DFT results

[optB86b-vdW] MnRh2Al (Fm-3m), (110) surface, 6.3 Å film: electronic density of states near the Fermi level (within about 0.2 eV) = 0.803 states/eV per atom, maximum spin magnetic moment on a single atom = 3.800 Bohr magnetons
[rMS-RPBEl] RhV7 (1 0 0) surface (I4/mmm), 10.4 Å thick layer: electronic density of states near the Fermi level (within about 0.2 eV) = 0.978 states/eV per atom
[GGA-PBEsol] Hf2Ni2Ga, (101) film, about 12 Å thick (on the ordered crystal's own axes), with Pt for the outermost Ni: electronic density of states near the Fermi level (within about 0.2 eV) = 0.680 states/eV per atom
[DFT-LDA] CFeGe2MnSc2 (Cm): electronic density of states near the Fermi level (within about 0.2 eV) = 0.777 states/eV per atom, spin polarization near E_F = -2.35 %, maximum spin magnetic moment on a single atom = 0.691 Bohr magnetons
[HSE06 hybrid DFT] ordered Ta0.25Nb0.75O2 (0 0 1) surface (Immm), 10.5 Å thick layer: electronic density of states near the Fermi level (within about 0.2 eV) = 0.283 states/eV per atom
[r2SCAN+rVV10+SOC] Ga6PdRu5 (0 0 1) surface (Immm), 12.7 Å thick layer: electronic density of states near the Fermi level (within about 0.2 eV) = 0.805 states/eV per atom
[r2SCAN meta-GGA] AuBa2Si (R3m): electronic density of states near the Fermi level (within about 0.2 eV) = 0.646 states/eV per atom, average band velocity magnitude at E_F = 3.324 10⁵ m/s
[r2SCAN+D3(BJ)] AgCu5 (0 1 0) surface (Amm2), 6.6 Å thick layer: electronic density of states near the Fermi level (within about 0.2 eV) = 0.267 states/eV per atom
[r2SCAN meta-GGA] HfNbTa (I4mm): electronic density of states near the Fermi level (within about 0.2 eV) = 1.290 states/eV per atom, average band velocity magnitude at E_F = 3.868 10⁵ m/s
[r2SCAN+SOC] Sn3Sb2As (I4/mmm): electronic density of states near the Fermi level (within about 0.2 eV) = 0.398 states/eV per atom
[GGA-PBEsol] AgGa2Sc2 (1 0 0) surface (P4/mbm), 13.4 Å thick layer: electronic density of states near the Fermi level (within about 0.2 eV) = 0.859 states/eV per atom
[r2SCAN meta-GGA] AgSn4 (1 0 1) surface (P4/nbm), 8.8 Å thick layer (remark: doubtful): electronic density of states near the Fermi level (within about 0.2 eV) = 0.339 states/eV per atom
[GGA-PBEsol] NSc2, (001)-cut slab, approx. thickness 7 Å, Ga instead of the outermost Sc: electronic density of states near the Fermi level (within about 0.2 eV) = 0.373 states/eV per atom
[r2SCAN meta-GGA] AuTa8 (0 0 1) surface (I4/mmm), 6.8 Å thick layer: electronic density of states near the Fermi level (within about 0.2 eV) = 1.027 states/eV per atom
[AM05] Au2Ca4Sr (1 0 0) surface (P21/m), 7.6 Å thick layer: electronic density of states near the Fermi level (within about 0.2 eV) = 0.698 states/eV per atom
[r2SCAN meta-GGA] Pd5Sn2 (Ibam), (010) surface, 12.5 Å film (remark: doubtful): electronic density of states near the Fermi level (within about 0.2 eV) = 0.447 states/eV per atom
[GGA-PBEsol] CLa6Sb2 (Fm-3m): electronic density of states near the Fermi level (within about 0.2 eV) = 1.266 states/eV per atom
[HSE06 hybrid DFT] C2MgSSc4 (11-20) surface (P-6m2), 8.4 Å thick layer: electronic density of states near the Fermi level (within about 0.2 eV) = 0.338 states/eV per atom
[HSE06 hybrid DFT] WRu2Si, (110) film, about 8 Å thick (on the ordered crystal's own axes), with Fe for the outermost Ru: electronic density of states near the Fermi level (within about 0.2 eV) = 0.314 states/eV per atom, spin polarization near E_F = -3.13 %, maximum spin magnetic moment on a single atom = 2.812 Bohr magnetons
[DFT-LDA] SSb2W (C2/m): electronic density of states near the Fermi level (within about 0.2 eV) = 0.165 states/eV per atom
[r2SCAN meta-GGA] Co2GeZn (1 1 0) surface (P4/mmm), 4.0 Å thick layer: electronic density of states near the Fermi level (within about 0.2 eV) = 0.676 states/eV per atom, spin polarization near E_F = -34.81 %, maximum spin magnetic moment on a single atom = 1.653 Bohr magnetons
[HSE06 hybrid DFT] Cu5NiPt4 (1 1 0) surface (C2/m), 10.9 Å thick layer: electronic density of states near the Fermi level (within about 0.2 eV) = 0.341 states/eV per atom, spin polarization near E_F = -8.73 %, maximum spin magnetic moment on a single atom = 1.462 Bohr magnetons
[r2SCAN+D3(BJ)] Al4MgPd5 (P4/mmm): electronic density of states near the Fermi level (within about 0.2 eV) = 0.332 states/eV per atom
[MS-B86bl] CMo2Si (11-20) surface (P-6m2), 4.4 Å thick layer: electronic density of states near the Fermi level (within about 0.2 eV) = 0.675 states/eV per atom
[TM] Cu2Pt (P-3m1): electronic density of states near the Fermi level (within about 0.2 eV) = 0.374 states/eV per atom
[GGA-PBEsol] Mo2Zn (10-10) surface (P-3m1), 7.7 Å thick layer: electronic density of states near the Fermi level (within about 0.2 eV) = 0.884 states/eV per atom
[HSE06 hybrid DFT] Fe2NiPt (1 0 0) surface (I4/mmm), 3.6 Å thick layer: electronic density of states near the Fermi level (within about 0.2 eV) = 0.352 states/eV per atom, spin polarization near E_F = -46.99 %, maximum spin magnetic moment on a single atom = 3.468 Bohr magnetons
[r2SCAN meta-GGA] As3Fe2Ti4 (0 1 0) surface (Amm2), 16.6 Å thick layer (remark: doubtful): electronic density of states near the Fermi level (within about 0.2 eV) = 0.532 states/eV per atom, spin polarization near E_F = -30.77 %, maximum spin magnetic moment on a single atom = 3.022 Bohr magnetons
[r2SCAN meta-GGA] GeN2Sr6 (C2/m): electronic density of states near the Fermi level (within about 0.2 eV) = 0.515 states/eV per atom
[mBEEF] CaRhSi (P4/nmm), (100) surface, 8.2 Å film: electronic density of states near the Fermi level (within about 0.2 eV) = 0.461 states/eV per atom
[GGA-PBEsol] Al2Co3Si (1 1 0) surface (P4/mmm), 3.9 Å thick layer: electronic density of states near the Fermi level (within about 0.2 eV) = 1.077 states/eV per atom, maximum spin magnetic moment on a single atom = 0.725 Bohr magnetons
[r2SCAN meta-GGA] PtTa (1 1 0) surface (P4/nmm), 11.8 Å thick layer: electronic density of states near the Fermi level (within about 0.2 eV) = 0.592 states/eV per atom